Calculated properties

Ta2NbO6 [P42/mnm] | PBEsol+DMFT | maximum long-time d-shell magnetic moment in the paramagnetic phase: 0.392 Bohr magnetons | max. d-shell μ_inst: 1.452 Bohr magnetons
Fe3Ge [Pm-3m] | PBEsol+DMFT | maximum long-time d-shell magnetic moment in the paramagnetic phase: 1.766 Bohr magnetons | max. d-shell μ_inst: 2.315 Bohr magnetons
Mn2Co3PtNi2 [Cmmm] | PBEsol+DMFT | maximum long-time d-shell magnetic moment in the paramagnetic phase: 3.473 Bohr magnetons | max. d-shell μ_inst: 3.657 Bohr magnetons
TaWMo2 [P4/mmm], (110) surface, 4.5 Å film | PBEsol+DMFT | maximum long-time d-shell magnetic moment in the paramagnetic phase: 0.116 Bohr magnetons | max. d-shell μ_inst: 1.770 Bohr magnetons | m*/m_band: 1.075
MnAgAl2 [P4/mmm], (110) surface, 5.9 Å film | PBEsol+DMFT | maximum long-time d-shell magnetic moment in the paramagnetic phase: 3.290 Bohr magnetons | max. d-shell μ_inst: 3.472 Bohr magnetons
Mn2AgSnSe4 (manganese silver tin selenide) [I-42m, no. 121], neutral missing manganese atom, 32-atom host supercell | PBEsol+DMFT | maximum long-time d-shell magnetic moment in the paramagnetic phase: 4.385 Bohr magnetons | max. d-shell μ_inst: 4.437 Bohr magnetons
titanite-type CaGe2O5 [C2/c, no. 15], nickel-for-germanium substitution (6-fold site), 1 out of 8 | PBEsol+DMFT | maximum long-time d-shell magnetic moment in the paramagnetic phase: 0.030 Bohr magnetons | max. d-shell μ_inst: 1.167 Bohr magnetons
SrMn2F6 (strontium manganese fluoride) [C2/m, no. 12], (0 1 0) facet, 4.1 Å thick film | PBEsol+DMFT (remark: not the ground state) | maximum long-time d-shell magnetic moment in the paramagnetic phase: 4.909 Bohr magnetons | max. d-shell μ_inst: 4.918 Bohr magnetons
Pd2PtAgO6 [Cmmm] | PBEsol+DMFT | maximum long-time d-shell magnetic moment in the paramagnetic phase: 0.033 Bohr magnetons | max. d-shell μ_inst: 1.138 Bohr magnetons | m*/m_band: 1.011
V2AlN (vanadium aluminum nitride) [P63/mmc, no. 194] | PBEsol+DMFT | maximum long-time d-shell magnetic moment in the paramagnetic phase: 0.242 Bohr magnetons | max. d-shell μ_inst: 1.839 Bohr magnetons | m*/m_band: 1.329
KNaMoO2F4 [P4/nmm] | PBEsol+DMFT | maximum long-time d-shell magnetic moment in the paramagnetic phase: 0.043 Bohr magnetons | max. d-shell μ_inst: 1.449 Bohr magnetons
Ni2CuAl [R-3m], Ag substituting for Ni (next to 3 Al and 9 Ni), 25% Ag | PBEsol+DMFT | maximum long-time d-shell magnetic moment in the paramagnetic phase: 0.355 Bohr magnetons | max. d-shell μ_inst: 1.019 Bohr magnetons